Calculated properties

crystal, space group, functional, formation energy [eV atom⁻¹], measured
K2V3SbO10, Pna21, r²SCAN+U, -2.28, -
F₁₃K₅Th₂, "C2/m, no. 12", DFT-r2SCAN, -3.73, -
Cu₂Li₄Se₃, "P3̄m1, no. 164", r²SCANh, -1.02, -
F₈GeSc₂, "C2/m, no. 12", r²SCAN+rVV10, -3.70, -
AuBiRb₂, "P6₃/mmc, no. 194", r²SCAN+rVV10, -0.37, -
Cr₂GaC (chromium gallium carbide), "P6₃/mmc, no. 194", DFT-r2SCAN, -0.10, -
beta-thorium tetrachloride, -, r²SCAN+rVV10, -2.58, formation enthalpy -1186.6 kJ/mol (298.15 K)
B₂GaTi₃, "Pmmm, no. 47", DFT-r2SCAN, -0.74, -